[rev-vdW-DF2] trigonal WMoSeTe3 [P3m1, No. 156], biaxially strained by -0.5% in the (0001) plane: strain perpendicular to the (0001) plane = 0.235 %
[PBEsol] hexagonal MgS [P6_3mc, No. 186], biaxially strained by +1% in the (0001) plane: strain perpendicular to the (0001) plane = -0.882 %
[PBE+D3(BJ)] PbSnP2 [R3m], +1.5% biaxial strain in the (0001) plane: strain perpendicular to the (0001) plane = -0.522 %
[PBE] trigonal Mg2CdPAs [P3m1, No. 156], biaxially strained by +1.2% in the (0001) plane: strain perpendicular to the (0001) plane = -0.775 %
[PBEsol] GePbCSn [P3m1], +3% biaxial strain in the (0001) plane: strain perpendicular to the (0001) plane = -1.401 %
[PBEsol] HfSiC2 [P63mc], -1.6% biaxial strain in the (0001) plane: strain perpendicular to the (0001) plane = 1.439 %
[rev-vdW-DF2] hexagonal ZrMoTe4 [P-6m2, No. 187], biaxially strained by +4.5% in the (0001) plane: strain perpendicular to the (0001) plane = -2.443 %
[PBEsol] hexagonal CoNi4Cu5 [P-6m2, No. 187], biaxially strained by +3% in the (0001) plane: strain perpendicular to the (0001) plane = -1.908 %